Task: estimate the HSE06 ΔSCF on r2SCAN geometries result for an O atom (of a hydroxyl; neighbours Zn at 1.95 Å (which has 4 O), Zn at 2.04 Å (2 O), Zn at 2.08 Å (5 O); H at 0.995 Å; 0.99 Å from the defect) at interstitial H (charge -1; as a hydroxyl; nearest metals Zn at 2.4 Å, Zn at 2.5 Å, Zn at 2.6 Å, Zn at 2.8 Å and Ga at 2.8 Å) in amorphous Ga-Zn-O with Ga:Zn = 2:1 (remark: a learned potential made the glass; metals trap two of the electrons, and in HSE06 such forms are almost never as stable as charge +1; includes a lasting rearrangement of the glass; without the cell's charged background, about 0.2 eV higher per unit of positive charge).
Answer: O 1s core-level binding energy shift relative to the O average in the defect-free film 0.65 eV

Task: estimate the LAK on r2SCAN geometries result for a Zn atom (bonded to 5 O at 1.97 to 2.42 Å) in amorphous InGaZnO₄ generated with a cooling rate of 3 K/ps (melt-quench model no. 3, without defects) (remark: such values missed their lab check; a learned potential made the glass).
Answer: ⁶⁷Zn quadrupole coupling constant (C_Q) 21.4 MHz

Q: What does PBE0-D3(BJ) give for the gas-phase reaction SiI(OMe)3 → SiI(OMe)2 + OMe (remark: not checked against measurements)?
A: The bond dissociation energy at 298 K (as an enthalpy) is 464.5 kJ/mol and the reaction entropy at 298 K and 1 bar is 188 J/(mol K).

Q: What does r2SCAN+rVV10 give for the reaction Si-O + HCl → Si-Cl + H-O of one molecule with one Si-O bond in a-SiOC (9 at.% C, H-free, Si₄₂C₁₀O₆₄ supercell) (before reaction, with the molecule sitting by one 1.67 Å bond taken as typical, where the attacked silicon bonds to 3 O and 1 C and the departing oxygen bridges 2 Si at 131°) (remark: the glass is a bond-switching model)?
A: The net Bader charge of the silicon atom under attack is 3.09 e, the Bader charge on the leaving O atom is -1.62 e, the q_Bader(Cl of the molecule) is -0.42 e and the net Bader charge on the transferring H is 0.40 e.

Q: What does rev-vdW-DF2 give for a 4-atom Sn cluster on Si(111), with one H on each top Si atom (lowest form found, unreacted with the surface) (remark: the same calculation in r2SCAN+rVV10 missed its lab check; rests on an intact structure that is metastable against reacting with the surface; the program warned about an electronic state; the flat form isn't level)?
A: The binding energy per atom relative to free atoms (positive = bound) is 2.43 eV.

Q: What does rev-vdW-DF2 give for the transition state for diffusion of H into the Ir(100) surface (1.7 H atoms/nm², between its most stable site on the surface and that up to 2.15 Å deep) (remark: the real surface reconstructs, unlike this one)?
A: The height h of H above the top atoms of the bare surface is -1.01 Å, the distance from the hydrogen atom to its nearest iridium neighbor is 1.65 Å and the QTAIM charge of H is -0.06 e.

Q: What does RPBE on r2SCAN+rVV10 geometries give for single In atom on freestanding 1H-phase WSe₂ monolayer with two Se vacancies on opposite faces at nearest sites (remark: the same calculation in r2SCAN+rVV10 missed its lab check)?
A: The depth of the deepest binding site below the free-atom energy (positive if bound) is 1.40 eV and the energy change from an adatom on the pristine sheet to the most stable site is -1.30 eV.

Task: estimate the r2SCAN on HSE06 geometries result for F on C's site next to a vacancy of Si in 4H-SiC (P63mc) (4H polytype, charge 0, spin 1/2, on the hexagonal site of C and the quasi-cubic site of Si, about C1 symmetry, nucleus: Si with 4 C at 1.83 to 1.90 Å, 1.83 Å from the atom with the most spin, the 2nd highest in isotropic coupling's size of 3 such) (remark: the isotropic part lacks core polarization).
Answer: isotropic hyperfine interaction with the ²⁹Si nucleus 27.5 MHz and b(²⁹Si) (A∥ = a + 2b) 0.44 MHz

Q: What does optB88-vdW//rev-vdW-DF2 give for CH3CO adsorbed on Ni/Si-terminated NiSi(111) (remark: the same calculation in rev-vdW-DF2 missed its lab check)?
A: The formation energy relative to CH₄(g), H₂O(g) and H₂(g) is 0.93 eV.

Q: What does r2SCAN+rVV10 give for the reaction Si-C + H2 → Si-H + H-C of one molecule with one Si-C bond in amorphous SiCN:H dielectric whose H atomic fraction is 39% (represented by Si₃₆N₂₂C₂₈H₅₄) (at one 1.95 Å Si–C linkage selected for a low-energy saddle point, target Si bonded to 2 N and 2 C, leaving C to 1 H and 3 Si, with Si–C–X angles of 85°, 108° and 122°) (remark: not checked against measurements; the glass is a bond-switching model)?
A: The pre-reactive complex energy relative to the separated reactants (free molecule and empty glass) is -0.14 eV.

Q: What does r2SCAN+rVV10 give for t-phase HfO₂ (space group P42/nmc) with 3.12 cation% Ca and 6.25 cation% Nb (zero pressure, one Hf₂₉Nb₂CaO₆₄ SQS) (remark: the tetragonal cell is distorted, and is tetragonal only on average)?
A: The O effective coordination number is 3.3 and the average bond length of O is 2.131 Å.

Task: estimate the scalar-relativistic LDA result for the Ar + Ga system (two neutral atoms in free space) (energy: CM frame, scattering: classical, potential: repulsive part, state: lowest found) (remark: not checked against measurements).
Answer: momentum transfer cross-section σmt at a collision energy of 100 eV 3.54 Å², momentum transfer cross-section σmt at a collision energy of 300 eV 2.01 Å², momentum transfer cross-section σmt at a collision energy of 1000 eV 1.03 Å² and momentum transfer cross-section σmt at a collision energy of 3000 eV 0.499 Å²